Calculated properties

| compound | case | method | remark | N 1s photoelectron peak position on a vacuum-referenced binding-energy scale calibrated with one experimental line [eV] | N 1s BE shift from the substrate signal [eV] |
|---|---|---|---|---|---|
| β-Si3N4(0001) with 6.0 Cl and 6.0 NH per nm² | surface N atom (bonded to 3 Si; 1.7 Å below the surface's top heavy atom; one of 3 alike) | HSE06 ΔSCF on r2SCAN+rVV10 geometries | its lab check passed, but had no case like this | 402.69 | -0.03 |